Simulation summary

Calculations on Ag₃In₂Sn₂ (110) [No. 12] (9.0 Å thick film) with GGA-PBEsol yield a N(E) within ~0.2 eV of E_F of 0.380 states/eV per atom.
Calculations on Sc₃S₂ (112̄0) [No. 166] (5.3 Å thick film) with DFT-LDA yield a N(E) within ~0.2 eV of E_F of 1.071 states/eV per atom.
With GAM, we obtain for Ca₂Ag (101̄0) [No. 189] (21.2 Å thick film) (remark: doubtful) a N(E) within ~0.2 eV of E_F of 0.831 states/eV per atom.
Calculations on RhGaO₄ (110) [No. 109] (11.2 Å thick film) with OFR2 yield a N(E) within ~0.2 eV of E_F of 0.597 states/eV per atom.
Calculations on a film, in (0001) orientation, of Mn₃Co (thickness ≈ 8 Å) with v2-sregTM yield a N(E) within ~0.2 eV of E_F of 1.323 states/eV per atom.
With DFT-LDA, we obtain for NaCrF₆ [No. 225] a N(E) within ~0.2 eV of E_F of 0.960 states/eV per atom, a spin polarization ratio near the Fermi energy of 100 % and a maximum local spin moment of 0.925 Bohr magnetons.
Calculations on the (11-20) surface of MgTi5 [P-6m2] (8.8 Å film) with r2SCAN+rVV10 yield a N(E) within ~0.2 eV of E_F of 1.046 states/eV per atom.
With r2SCAN meta-GGA, we obtain for the (100) surface of PtNi2 [C2/m] (15.4 Å film) a N(E) within ~0.2 eV of E_F of 0.883 states/eV per atom, a spin polarization ratio near the Fermi energy of -71.51 % and a maximum local spin moment of 1.079 Bohr magnetons.
With r2SCAN meta-GGA, we obtain for Ta₅W₄Cu (110) [No. 123] (6.8 Å thick film) a N(E) within ~0.2 eV of E_F of 0.927 states/eV per atom.
Calculations on Mg₄La₂IrRh (010) [No. 38] (8.3 Å thick film) with optB88-vdW yield a N(E) within ~0.2 eV of E_F of 0.710 states/eV per atom.
Calculations on TiPtAu (110) [No. 107] (11.8 Å thick film) with r2SCAN meta-GGA yield a N(E) within ~0.2 eV of E_F of 0.517 states/eV per atom.
With r2SCAN+D3(BJ), we obtain for Y₃Zn₂Si₄ (010) [No. 12] (8.1 Å thick film) a N(E) within ~0.2 eV of E_F of 0.405 states/eV per atom.
With GGA-PBEsol, we obtain for a film, in (001) orientation, of WAl (parent-cubic {100} orientation, thickness of about 12 Å, with replacement of the outermost aluminum by copper) a N(E) within ~0.2 eV of E_F of 1.006 states/eV per atom.
With GGA-PBEsol, we obtain for SmScSi [No. 139] a N(E) within ~0.2 eV of E_F of 4.120 states/eV per atom, a spin polarization ratio near the Fermi energy of 91.40 % and a maximum local spin moment of 5.639 Bohr magnetons.
Calculations on Sr₂Au₂Sb (010) [No. 71] (9.9 Å thick film) with r2SCAN meta-GGA (remark: doubtful) yield a N(E) within ~0.2 eV of E_F of 0.357 states/eV per atom.
With rVV10, we obtain for GeRhTe₃ [No. 148] (remark: doubtful: it relaxed to a cell whose proportions differ from the given one's by over 8%) a N(E) within ~0.2 eV of E_F of 0.175 states/eV per atom, a G_VRH of 16.74 GPa, a Hill Young's modulus E_H of 43.81 GPa, a single-crystal elastic constant C11 of 103.5 GPa, a single-crystal elastic constant C12 of 35.02 GPa and a single-crystal elastic constant C13 of 26.86 GPa.
Calculations on a film, in (101̄0) orientation, of V₂W (parent-cubic {211} orientation, thickness of about 11 Å, with replacement of the outermost vanadium by niobium) with MS-PBEl yield a N(E) within ~0.2 eV of E_F of 1.132 states/eV per atom.
Calculations on a film, in (101̄0) orientation, of Fe₂Ge (~11 Å thick, outermost Fe replaced by Pt) with r2SCAN meta-GGA yield a N(E) within ~0.2 eV of E_F of 0.576 states/eV per atom, a spin polarization ratio near the Fermi energy of -46.51 % and a maximum local spin moment of 2.896 Bohr magnetons.
Calculations on a film, in (110) orientation, of TaMn (~13 Å thick, outermost Mn replaced by Ru) with GGA-PBEsol yield a N(E) within ~0.2 eV of E_F of 0.549 states/eV per atom.
With r2SCAN meta-GGA, we obtain for the (010) surface of PdNi2Ge2 [Pm] (12.9 Å film) a N(E) within ~0.2 eV of E_F of 0.465 states/eV per atom.
With r2SCAN meta-GGA, we obtain for a film, in (100) orientation, of NbW₈ (~10 Å thick, outermost W replaced by Mo) (remark: doubtful) a N(E) within ~0.2 eV of E_F of 0.755 states/eV per atom.
With r2SCAN meta-GGA, we obtain for Sc₅ZrRu₆ (001) [No. 71] (13.5 Å thick film) a N(E) within ~0.2 eV of E_F of 0.581 states/eV per atom.
With rev-vdW-DF2, we obtain for AgCu₂ (112̄0) [No. 164] (6.7 Å thick film) (remark: doubtful: the k-mesh, or the interpolation on it, may be too coarse) a N(E) within ~0.2 eV of E_F of 0.257 states/eV per atom.
With HSE06 hybrid DFT, we obtain for Ca₃RhSn₃ (110) [No. 12] (8.4 Å thick film) a N(E) within ~0.2 eV of E_F of 0.316 states/eV per atom.
Calculations on a film, in (100) orientation, of PtPdZn₄ (≈8-Å-thick layer with the outermost Zn substituted by Mg, indices in the ordered crystal's lattice basis) with HSE06 hybrid DFT yield a N(E) within ~0.2 eV of E_F of 0.256 states/eV per atom.
Calculations on Fe8Sn [I4/mmm] with HSE06 hybrid DFT yield a N(E) within ~0.2 eV of E_F of 0.523 states/eV per atom, a spin polarization ratio near the Fermi energy of -59.67 % and a maximum local spin moment of 2.925 Bohr magnetons.
Calculations on a film, in (100) orientation, of Ta₅Ga₃ (~10 Å thick, outermost Ga replaced by In) with MGGAC yield a N(E) within ~0.2 eV of E_F of 0.694 states/eV per atom.
With rMS-RPBEl, we obtain for VW₂GeSi₅ (110) [No. 107] (4.5 Å thick film) a N(E) within ~0.2 eV of E_F of 0.617 states/eV per atom.
With AM05, we obtain for VPt₄ (110) [No. 87] (13.0 Å thick film) a N(E) within ~0.2 eV of E_F of 1.246 states/eV per atom.
With r2SCAN+rVV10, we obtain for Co₅Ni₂ [No. 12] a N(E) within ~0.2 eV of E_F of 0.825 states/eV per atom, a spin polarization ratio near the Fermi energy of -66.63 % and a maximum local spin moment of 1.958 Bohr magnetons.
Calculations on V₄In₂CN [No. 164] with r2SCAN meta-GGA yield a N(E) within ~0.2 eV of E_F of 0.692 states/eV per atom, a G_VRH of 96.91 GPa, a Hill Young's modulus E_H of 243.1 GPa, a single-crystal elastic constant C11 of 281.4 GPa, a single-crystal elastic constant C12 of 84.52 GPa and a single-crystal elastic constant C13 of 116.6 GPa.
With r2SCAN meta-GGA, we obtain for Ta₂NbWC₃ [No. 160] a N(E) within ~0.2 eV of E_F of 0.340 states/eV per atom.